Simulation summary

- gaseous CrCl, name: chromium monochloride: ωB97M-V//ωB97X-D3(BJ) Cr 3d character of the orbital vacated on vertical ionization 52 %, Cr 4s character of the orbital vacated on vertical ionization 39 %, Cl 3p character of the orbital vacated on vertical ionization 5 %, √⟨r²⟩ of the orbital emptied upon vertical ionization 1.4 Å